Computed values

## gaseous Zn(NMe2), name: (dimethylamido)zinc
G0W0@ωB97X-D3(BJ)//ωB97X-D3(BJ) results
remark: not checked against measurements
IE of occupied level 7, numbered from the top with degenerate levels merged: 13.5 eV
IE of occupied level 8, numbered from the top with degenerate levels merged: 14.6 eV
IE of occupied level 9, numbered from the top with degenerate levels merged: 15.1 eV
IE of occupied level 10, numbered from the top with degenerate levels merged: 15.3 eV
IE of occupied level 11, numbered from the top with degenerate levels merged: 15.4 eV
IE of occupied level 12, numbered from the top with degenerate levels merged: 16.9 eV

## gaseous Ta(SiH3)Cl4, name: tetrachloro(silyl)tantalum
G0W0@ωB97X-D3(BJ)//ωB97X-D3(BJ) results
remark: not checked against measurements
IE of occupied level 7, numbered from the top with degenerate levels merged: 13.1 eV
IE of occupied level 8, numbered from the top with degenerate levels merged: 13.8 eV
IE of occupied level 9, numbered from the top with degenerate levels merged: 13.8 eV
IE of occupied level 10, numbered from the top with degenerate levels merged: 14.3 eV
IE of occupied level 11, numbered from the top with degenerate levels merged: 14.8 eV
IE of occupied level 12, numbered from the top with degenerate levels merged: 18.0 eV

## gaseous AlMe(OSiMe3), name: methyl(trimethylsiloxo)aluminium
G0W0@ωB97X-D3(BJ)//ωB97X-D3(BJ) results
remark: not checked against measurements
IE of occupied level 7, numbered from the top with degenerate levels merged: 13.5 eV
IE of occupied level 8, numbered from the top with degenerate levels merged: 13.9 eV
IE of occupied level 9, numbered from the top with degenerate levels merged: 14.3 eV
IE of occupied level 10, numbered from the top with degenerate levels merged: 14.6 eV
IE of occupied level 11, numbered from the top with degenerate levels merged: 16.9 eV
IE of occupied level 12, numbered from the top with degenerate levels merged: 22.0 eV

## gaseous Ir(Me-amd)2, name: bis(N,N'-dimethylacetamidinato)iridium
G0W0@ωB97X-D3(BJ)//ωB97X-D3(BJ) results
remark: not checked against measurements
IE of occupied level 7, numbered from the top with degenerate levels merged: 7.3 eV
IE of occupied level 8, numbered from the top with degenerate levels merged: 7.6 eV
IE of occupied level 9, numbered from the top with degenerate levels merged: 7.7 eV
IE of occupied level 10, numbered from the top with degenerate levels merged: 8.0 eV
IE of occupied level 11, numbered from the top with degenerate levels merged: 9.0 eV
IE of occupied level 12, numbered from the top with degenerate levels merged: 9.6 eV

## gaseous AlMe(hfac), name: (hexafluoroacetylacetonato)(methyl)aluminium
G0W0@ωB97X-D3(BJ)//ωB97X-D3(BJ) results
remark: not checked against measurements
IE of occupied level 7, numbered from the top with degenerate levels merged: 14.3 eV
IE of occupied level 8, numbered from the top with degenerate levels merged: 14.6 eV
IE of occupied level 9, numbered from the top with degenerate levels merged: 14.7 eV
IE of occupied level 10, numbered from the top with degenerate levels merged: 14.8 eV
IE of occupied level 11, numbered from the top with degenerate levels merged: 15.1 eV
IE of occupied level 12, numbered from the top with degenerate levels merged: 15.1 eV

## gaseous Ti(OMe)4(OH2), name: aquatetramethoxotitanium
G0W0@ωB97X-D3(BJ)//ωB97X-D3(BJ) results
remark: not checked against measurements
IE of occupied level 7, numbered from the top with degenerate levels merged: 14.5 eV
IE of occupied level 8, numbered from the top with degenerate levels merged: 14.7 eV
IE of occupied level 9, numbered from the top with degenerate levels merged: 15.0 eV
IE of occupied level 10, numbered from the top with degenerate levels merged: 15.1 eV
IE of occupied level 11, numbered from the top with degenerate levels merged: 15.2 eV
IE of occupied level 12, numbered from the top with degenerate levels merged: 15.5 eV

## gaseous SiF3(SH), name: trifluoro(sulfanyl)silane
G0W0@ωB97X-D3(BJ)//ωB97X-D3(BJ) results
IE of occupied level 7, numbered from the top with degenerate levels merged: 17.1 eV
IE of occupied level 8, numbered from the top with degenerate levels merged: 17.8 eV
IE of occupied level 9, numbered from the top with degenerate levels merged: 18.6 eV

## gaseous NbF5(PH3), name: pentafluoro(phosphine)niobium
G0W0@ωB97X-D3(BJ)//ωB97X-D3(BJ) results
remark: not checked against measurements
IE of occupied level 7, numbered from the top with degenerate levels merged: 15.6 eV
IE of occupied level 8, numbered from the top with degenerate levels merged: 16.3 eV
IE of occupied level 9, numbered from the top with degenerate levels merged: 16.7 eV
IE of occupied level 10, numbered from the top with degenerate levels merged: 17.3 eV
IE of occupied level 11, numbered from the top with degenerate levels merged: 22.7 eV
IE of occupied level 12, numbered from the top with degenerate levels merged: 35.4 eV

## gaseous Mo(NtBu)2(NMe2), name: bis(tert-butylimido)(dimethylamido)molybdenum
G0W0@ωB97X-D3(BJ)//ωB97X-D3(BJ) results
remark: not checked against measurements
IE of occupied level 7, numbered from the top with degenerate levels merged: 11.8 eV
IE of occupied level 8, numbered from the top with degenerate levels merged: 12.0 eV
IE of occupied level 9, numbered from the top with degenerate levels merged: 12.2 eV
IE of occupied level 10, numbered from the top with degenerate levels merged: 12.6 eV
IE of occupied level 11, numbered from the top with degenerate levels merged: 12.9 eV
IE of occupied level 12, numbered from the top with degenerate levels merged: 13.1 eV

## gaseous SnH2(OMe), name: dihydrido(methoxo)tin
G0W0@ωB97X-D3(BJ)//ωB97X-D3(BJ) results
remark: not checked against measurements
IE of occupied level 7, numbered from the top with degenerate levels merged: 14.0 eV
IE of occupied level 8, numbered from the top with degenerate levels merged: 14.3 eV
IE of occupied level 9, numbered from the top with degenerate levels merged: 15.2 eV
IE of occupied level 10, numbered from the top with degenerate levels merged: 16.8 eV
IE of occupied level 11, numbered from the top with degenerate levels merged: 17.1 eV
IE of occupied level 12, numbered from the top with degenerate levels merged: 21.9 eV

## gaseous SiF3(OiPr), name: trifluoro(isopropoxy)silane
G0W0@ωB97X-D3(BJ)//ωB97X-D3(BJ) results
IE of occupied level 7, numbered from the top with degenerate levels merged: 15.6 eV
IE of occupied level 8, numbered from the top with degenerate levels merged: 15.6 eV
IE of occupied level 9, numbered from the top with degenerate levels merged: 16.0 eV
IE of occupied level 10, numbered from the top with degenerate levels merged: 16.2 eV
IE of occupied level 11, numbered from the top with degenerate levels merged: 16.6 eV
IE of occupied level 12, numbered from the top with degenerate levels merged: 16.8 eV

## gaseous Sn(tBu)(NMe2)2, name: (tert-butyl)bis(dimethylamido)tin
G0W0@ωB97X-D3(BJ)//ωB97X-D3(BJ) results
remark: not checked against measurements
IE of occupied level 7, numbered from the top with degenerate levels merged: 9.8 eV
IE of occupied level 8, numbered from the top with degenerate levels merged: 11.0 eV
IE of occupied level 9, numbered from the top with degenerate levels merged: 11.8 eV
IE of occupied level 10, numbered from the top with degenerate levels merged: 12.7 eV
IE of occupied level 11, numbered from the top with degenerate levels merged: 13.0 eV
IE of occupied level 12, numbered from the top with degenerate levels merged: 13.4 eV

## gaseous Ir(dmae)2, name: bis(2-dimethylaminoethoxo)iridium
G0W0@ωB97X-D3(BJ)//ωB97X-D3(BJ) results
remark: not checked against measurements
IE of occupied level 7, numbered from the top with degenerate levels merged: 9.2 eV
IE of occupied level 8, numbered from the top with degenerate levels merged: 9.3 eV
IE of occupied level 9, numbered from the top with degenerate levels merged: 10.0 eV
IE of occupied level 10, numbered from the top with degenerate levels merged: 10.3 eV
IE of occupied level 11, numbered from the top with degenerate levels merged: 10.5 eV
IE of occupied level 12, numbered from the top with degenerate levels merged: 11.8 eV

## gaseous CrCl2, name: chromium dichloride
G0W0@ωB97X-D3(BJ)//ωB97X-D3(BJ) results
remark: not checked against measurements
IE of occupied level 7, numbered from the top with degenerate levels merged: 12.6 eV
IE of occupied level 8, numbered from the top with degenerate levels merged: 12.9 eV
IE of occupied level 9, numbered from the top with degenerate levels merged: 13.3 eV
IE of occupied level 10, numbered from the top with degenerate levels merged: 14.0 eV
IE of occupied level 11, numbered from the top with degenerate levels merged: 24.4 eV

## gaseous S(NHMe)(NEtMe), name: (ethylmethylamido)(methylamido)sulfur
G0W0@ωB97X-D3(BJ)//ωB97X-D3(BJ) results
IE of occupied level 7, numbered from the top with degenerate levels merged: 14.0 eV
IE of occupied level 8, numbered from the top with degenerate levels merged: 15.0 eV
IE of occupied level 9, numbered from the top with degenerate levels merged: 15.4 eV
IE of occupied level 10, numbered from the top with degenerate levels merged: 15.8 eV
IE of occupied level 11, numbered from the top with degenerate levels merged: 16.2 eV
IE of occupied level 12, numbered from the top with degenerate levels merged: 17.1 eV

## gaseous SiMe3(OH), name: hydroxytrimethylsilane
G0W0@ωB97X-D3(BJ)//ωB97X-D3(BJ) results
IE of occupied level 7, numbered from the top with degenerate levels merged: 14.6 eV
IE of occupied level 8, numbered from the top with degenerate levels merged: 15.1 eV
IE of occupied level 9, numbered from the top with degenerate levels merged: 18.0 eV